First-principles data

crystal & space group & case & method & remark & result \\
\hline
Mo₃Si & Pm-3n & bound O–vacancy pair, with the vacancy on the Si site,, O coordinated to 4 Mo, one Mo atom shifted from its own site onto the Si sublattice & r2SCAN+rVV10 on rescaled r2SCAN geometries & not checked against measurements & binding energy of interstitial O to the vacancy (positive if they attract, without zero-point energy) 2.25 eV; binding energy of interstitial O to the vacancy (positive if they attract, with zero-point energy from r2SCAN) 2.27 eV \\
clean Ru(0001) surface & - & reaction C3H7ClSi* → C3H7* + ClSi* at a full inhibitor layer of trichloro(propyl)silane (bound by Si(nPr)Cl3 → SiC3H7Cl* + 2 Cl*; 1.3 per nm²), in-plane cell area 1.57 nm² & r2SCAN+rVV10 & this method missed its lab check on layers' densities and losses; the products may lie far above their lowest places & reaction energy (to the adsorbed products) 0.27 eV \\
a-Ta₂O₅ & - & one N2 molecule & PBE0-D3(BJ) on r2SCAN+rVV10 geometries & not checked against measurements; a learned potential made the glass & solution energy at the lowest site (from the free gas, negative if bound, median over 5 cells) 0.22 eV \\
hexagonal La₂O₃ & - & Sb at the La position, charge -2, on the O site with 4 La at 2.37 to 2.45 Å, atom: Sb with 3 O at 2.17 to 2.30 Å, part of the defect & DFT (r2SCAN) & - & Bader charge of Sb (ground state) 0.70 e \\
methylated amorphous SiO2 (a model of SiOCH), with 2.8 Si-CH3 and 1.4 OH per nm² & - & reaction O-H* + BuCHCH2 → O-(BuCHCH2·H)* (BuCHCH2 = 1-hexene), 1.45 nm² cell, gas at 10 Pa & transition-state theory on rev-vdW-DF2//r2SCAN+rVV10 & this method missed its lab check on sticking probabilities; one patch of a glass that a learned potential made; the slab may have a lower form & log10 of the net rate per site in s⁻¹, ignoring competing reactions (150 °C) -14.5; log10 of the net rate per site in s⁻¹, ignoring competing reactions (250 °C) -12.0; log10 of the net rate per site in s⁻¹, ignoring competing reactions (350 °C) -10.2; log10 of the net rate per site in s⁻¹, ignoring competing reactions (450 °C) -9.2 \\
gaseous Ta(O)H & - & name: hydridooxotantalum & ωB97M-V//ωB97X-D3(BJ) & a ground state's spin is unsure & change in the cation's energy on relaxing from the neutral's geometry -0.13 eV; change in the anion's energy on relaxing from the neutral's geometry -0.02 eV \\
B2 RhSc & - & after r2SCAN structural relaxation & r2SCAN + SOC + Boltzmann transport with a constant relaxation time & the same calculation in r2SCAN missed its lab check on Hall coefficients for a constant mean free path & ordinary weak-field Hall coefficient at 295 K (negative if electron-like) 4.22 ×10⁻¹⁰ m³/C \\
clean W(110) surface & - & reaction HfCpCl3 → Hf(C5H5)Cl2* + Cl* (HfCpCl3 = trichloro(cyclopentadienyl)hafnium) at a full inhibitor layer of butanethiol (bound by BuSH → C4H9* + S* + ½ H2; 2.7 per nm²), less one molecule per cell,, 1.48 nm² surface unit cell, gas-phase pressure of 10 Pa & transition-state theory on rev-vdW-DF2//r2SCAN+rVV10 & not checked against measurements; the product can fall back, so it assumes a further step that takes 1 s; with estimated vibrations & log10 of the net rate per site in s⁻¹, ignoring competing reactions (150 °C) 0.8; log10 of the net rate per site in s⁻¹, ignoring competing reactions (250 °C) 0.4; log10 of the net rate per site in s⁻¹, ignoring competing reactions (350 °C) -1.6 \\
In-Ga-Zn oxide (amorphous, 1:3:6 metal atomic ratio) & - & O atom (bonded to 2 Ga and 1 Zn; 2.73 Å from the defect) at interstitial H (charge +1; as a hydroxyl; nearest metals Zn at 2.4 Å, Ga at 2.4 Å, Ga at 2.5 Å, Ga at 2.5 Å and Zn at 2.6 Å) & DFT (r2SCAN) & not checked against measurements; a learned potential made the glass; includes a lasting rearrangement of the glass; without the cell's charged background, about 0.2 eV higher per unit of positive charge; with the core hole its sign may differ & initial-state O 1s binding-energy shift (relative to its element's mean in the defect-free film) 0.13 eV; initial-state O 1s binding-energy shift (relative to the same atom without the defect) -0.24 eV \\
Si–N bond cleavage in Si(NH₂)₃-NHSi(NH₂)₃ (silicon nitride cluster model) via acid hydrolysis with aqueous H₃O⁺ & - & 3 additional explicit water molecules, 1 M etchant, associative pathway, not the lowest path found & r2SCAN-D4/SMD//B3LYP-D4 & this method missed its lab check; ωB97M-V's Si-N barriers are far below those from measured etch rates & Gibbs energy barrier at 25 °C (largest rise from the reactants or any minimum reached first) 52.1 kJ/mol \\
ordered In₀.₁₂₅Al₀.₈₇₅N & Cm & La at the In position, atomically ordered alloy & DFT (r2SCAN) & - & Bader charge of the La atom (defect charge 0) 1.78 e \\
N(CH₃)₂ ligand dissociation on Al/Sc-terminated Al₃Sc(111) (Al(N(CH₃)₂)Br* → AlBr* + N(CH₃)₂*) & - & - & optB88-vdW//rev-vdW-DF2 & this method puts whole depositions too far uphill & reaction energy (each species adsorbed separately) 0.40 eV \\
BN & F-43m & in shear on (111) along [-1-12], other stresses relaxed & DFT (r2SCAN) & this method missed its lab check & ideal shear strength (first peak of the true stress) 90.2 GPa; ratio of the ideal strength to the shear modulus 0.250 \\
layered h-GaN (constrained to planar sheets) & - & in-plane lattice fixed to that of wurtzite (0001) at +3% biaxial strain & RPA@r2SCAN on r2SCAN+rVV10 geometries & not checked against measurements & energy relative to the wurtzite film 447.3 meV per formula unit \\
gas-phase dissociative ionization e⁻ + Si(CH2SiMe3)Cl3 → SiCl3⁺ + CH2SiMe3 + 2 e⁻ & - & - & r2SCAN-D4//ωB97X-D3(BJ) & not checked against measurements & thermochemical threshold energy at 0 K 11.69 eV \\
Al at the grain boundary of a Σ5 (001) twist bicrystal of fcc Rh & - & number of solute atoms per unit GB area = 1.38 nm⁻² & DFT-PBEsol & the same calculation in r2SCAN missed its lab check & segregation energy from its most stable site in bulk Rh (negative if bound) (most stable site) -0.20 eV \\